crystal & symmetry & system & functional & remark & mean outward relaxation of the nearest neighbours around the defect [Å] & maximum change in position of a host atom [Å] \\
\hline
orthorhombic In$_4$Se$_3$S & #44 & neutral antisite In on the Se sublattice (In$_{Se}$) (site 1 of 3), calculated in a cell of 32 atoms & r2SCAN+D3(BJ) & - & 0.169 & 1.384 \\
Sc4Ag2InAl & R-3m & neutral In-on-Ag antisite, 32-atom cell & r2SCAN & - & 0.031 & 0.082 \\
orthorhombic In$_3$Al$_2$P$_3$As$_2$ & #44 & neutral antisite In on the As sublattice (In$_{As}$) (next to 4 In), calculated in a cell of 30 atoms & r2SCAN & - & 0.119 & 0.192 \\
trigonal Cd$_4$Hg$_2$S$_5$Se & #156 & neutral Cd monovacancy (V$_{Cd}$) (site 4 of 4), calculated in a cell of 36 atoms & r2SCAN & - & -0.087 & 0.207 \\
CsK2Br3 & P-3m1 & neutral Cs-on-K antisite, 24-atom cell & r2SCAN & - & 0.162 & 0.174 \\
monoclinic Na$_5$InS$_4$ & #11 & neutral S monovacancy (V$_{S}$) (site 2 of 3), calculated in a cell of 40 atoms & r2SCAN & - & 0.032 & 0.806 \\
CoPt6Sn & P4/mmm & neutral Pt-on-Co antisite, 32-atom cell & r2SCAN & - & 0.031 & 0.054 \\
monoclinic MnCl$_4$ & #15 & neutral Mn monovacancy (V$_{Mn}$), calculated in a cell of 30 atoms & r2SCAN+rVV10 & - & -0.026 & 1.802 \\
rhombohedral NiZrF$_6$ & #148 & neutral Zr monovacancy (V$_{Zr}$), calculated in a cell of 32 atoms & r2SCAN & - & 0.247 & 0.249 \\
tetragonal Ni$_9$CuSi$_2$ & #123 & neutral Ni monovacancy (V$_{Ni}$) (site 4 of 4), calculated in a cell of 48 atoms & PBEsol & - & -0.040 & 0.143 \\
cubic HfZr$_3$CN$_3$ & #221 & neutral antisite N on the C sublattice (N$_{C}$), calculated in a cell of 32 atoms & r2SCAN & - & 0.022 & 0.022 \\
monoclinic Sr$_2$Bi$_2$O$_2$Te$_3$ & #12 & neutral antisite Bi on the Sr sublattice (Bi$_{Sr}$), calculated in a cell of 27 atoms & r2SCAN & - & -0.128 & 0.175 \\
PdCuZn2 & Fm-3m & neutral Zn-on-Cu antisite, 32-atom cell & r2SCAN & - & 0.040 & 0.040 \\
monoclinic Cd$_3$Zn$_3$S$_4$Te$_2$ & #8 & neutral antisite Te on the Zn sublattice (Te$_{Zn}$) (site 1 of 3), calculated in a cell of 36 atoms & HSE06 & - & 0.202 & 0.503 \\
trigonal ZrTiN$_2$ & #164 & neutral antisite Ti on the Zr sublattice (Ti$_{Zr}$), calculated in a cell of 32 atoms & r2SCAN & - & -0.050 & 0.056 \\
triclinic Hg$_4$SSe$_2$Te & #1 & neutral Hg monovacancy (V$_{Hg}$) (next to 1 S, 1 Se and 2 Te), calculated in a cell of 32 atoms & r2SCAN & - & -0.305 & 0.429 \\
tetragonal Mo$_2$CrPtN & #123 & neutral N monovacancy (V$_{N}$), calculated in a cell of 30 atoms & r2SCAN & doubtful & -0.129 & 0.219 \\
tetragonal AuAgIn$_4$ & #123 & neutral antisite Au on the In sublattice (Au$_{In}$), calculated in a cell of 24 atoms & r2SCAN & - & 0.037 & 0.135 \\
tetragonal WCo$_2$Ni & #123 & neutral antisite Co on the W sublattice (Co$_{W}$), calculated in a cell of 32 atoms & r2SCAN & doubtful & -0.013 & 0.026 \\
monoclinic AlB$_2$N$_3$ & #6 & neutral N monovacancy (V$_{N}$) (site 2 of 6), calculated in a cell of 48 atoms & r2SCAN & - & 0.042 & 0.386 \\
Cd2Hg2SSe3 & R3m & neutral Se vacancy (next to 1 Cd and 3 Hg), 32-atom cell & r2SCAN & - & -0.356 & 0.651 \\
tetragonal IrRh$_2$Ni$_5$ & #139 & neutral Ir monovacancy (V$_{Ir}$), calculated in a cell of 32 atoms & r2SCAN & - & -0.042 & 0.076 \\
Pt2Ni6Ge3Si5 & Pm & neutral Ni vacancy (site 4 of 6), 32-atom cell & r2SCAN & - & -0.038 & 0.230 \\
tetragonal Mg$_2$Ir$_5$B$_2$As & #127 & neutral antisite As on the Mg sublattice (As$_{Mg}$), calculated in a cell of 40 atoms & r2SCAN & - & 0.013 & 0.116 \\